Relaxed structures from a DFT study of the reaction H2* → 2 H* on Ru(0001) precovered with 9.8 NH per nm²

They can include metastable forms and reference structures, such as a clean host or a free molecule. Learned potentials proposed many of the starting structures, and made any amorphous part.

A slab (H10N10Ru64), relaxed in rev-vdW-DF2 with the first 32 atoms held:
84
Lattice="10.8425 0 0 -5.4212 9.3898 0 0 0 22.5" pbc="T T F"
Ru 0 1.565 6
Ru 2.711 1.565 6
Ru 5.421 1.565 6
Ru 8.132 1.565 6
Ru -1.355 3.912 6
Ru 1.355 3.912 6
Ru 4.066 3.912 6
Ru 6.777 3.912 6
Ru -2.711 6.26 6
Ru 0 6.26 6
Ru 2.711 6.26 6
Ru 5.421 6.26 6
Ru -4.066 8.607 6
Ru -1.355 8.607 6
Ru 1.355 8.607 6
Ru 4.066 8.607 6
Ru 1.355 0.783 8.138
Ru 4.066 0.783 8.138
Ru 6.777 0.783 8.138
Ru 9.487 0.783 8.138
Ru 0 3.13 8.138
Ru 2.711 3.13 8.138
Ru 5.421 3.13 8.138
Ru 8.132 3.13 8.138
Ru -1.355 5.477 8.138
Ru 1.355 5.477 8.138
Ru 4.066 5.477 8.138
Ru 6.777 5.477 8.138
Ru -2.711 7.825 8.138
Ru 0 7.825 8.138
Ru 2.711 7.825 8.138
Ru 5.421 7.825 8.138
Ru -0.016 1.579 10.226
Ru 5.446 1.556 10.218
Ru -2.698 6.257 10.23
Ru 2.684 6.265 10.246
Ru 8.122 1.535 10.3
Ru 2.718 1.564 10.267
Ru -1.357 3.935 10.255
Ru 1.329 3.925 10.295
Ru 4.074 3.903 10.271
Ru 6.758 3.92 10.258
Ru -0.022 6.239 10.257
Ru 5.421 6.246 10.258
Ru -4.05 8.611 10.27
Ru -1.357 8.611 10.291
Ru 1.366 8.623 10.27
Ru 4.053 8.609 10.256
Ru 8.142 3.104 12.347
Ru 2.666 3.157 12.319
Ru 5.399 7.841 12.332
Ru 1.434 0.77 12.442
Ru 5.428 3.199 12.432
Ru 4.122 5.413 12.436
Ru 6.696 5.472 12.428
Ru -2.737 7.912 12.447
Ru 4.003 0.775 12.453
Ru 6.773 0.838 12.469
Ru 9.499 0.776 12.474
Ru 0.015 3.136 12.453
Ru 1.364 5.432 12.462
Ru -1.38 5.476 12.537
Ru 0.011 7.829 12.453
Ru 2.738 7.842 12.561
N 0.089 1.576 13.666
N 5.363 1.642 13.657
N -1.423 3.826 13.681
N 2.769 6.139 13.678
N -2.832 6.33 13.652
N 0.017 6.263 13.689
N 4.19 8.593 13.716
N 1.323 8.681 13.701
N 2.714 0.016 13.791
N 5.433 4.692 13.776
H 0.089 1.563 14.692
H 5.358 1.648 14.683
H -1.377 3.817 14.707
H 2.796 6.134 14.706
H -2.844 6.326 14.679
H 0.049 6.269 14.718
H 4.169 8.632 14.743
H 1.309 8.69 14.729
H 2.688 0.028 14.817
H 5.421 4.696 14.802
